Q: What does r2SCAN give for tetragonal K2Zn2As2Br (space group I4/mmm)?
A: The formation energy is -0.86 eV/atom.

Q: What does r2SCAN give for GeSi7C8 (space group C2)?
A: The formation energy is -0.21 eV/atom.

Q: What does r²SCAN+rVV10 give for tetragonal Pd5TlTe2 (space group I4/mmm)?
A: The formation energy is -0.33 eV/atom.

Task: estimate the r2SCAN result for zircon-type NbBO4.
Answer: formation energy -2.80 eV/atom

Task: estimate the r2SCAN result for CaAg2Si2 (space group Pmma).
Answer: formation energy -0.25 eV/atom

Task: estimate the r2SCAN result for tetragonal Ti6GaSbH2 (space group P4/mmm).
Answer: formation energy -0.48 eV/atom

Q: What does PBEsol give for ZrMoGe4 (space group P4/mmm)?
A: The formation energy is -0.35 eV/atom.

Task: estimate the r²SCAN+D4 result for tetragonal ScSiTe (space group P4/nmm).
Answer: formation energy -0.81 eV/atom

Task: estimate the r2SCAN result for orthorhombic Pd4BH2 (space group Cmmm).
Answer: formation energy -0.17 eV/atom

Task: estimate the r²SCAN+rVV10 result for triclinic Mg3W3Si4O10S6F2 (space group P1).
Answer: formation energy -2.47 eV/atom

Task: estimate the vdW-DF3-opt2 result for hexagonal Y2AsBr2 (space group P63/mmc).
Answer: formation energy -1.68 eV/atom

Task: estimate the r2SCAN result for orthorhombic Nb3GaC (space group Cmcm).
Answer: formation energy -0.58 eV/atom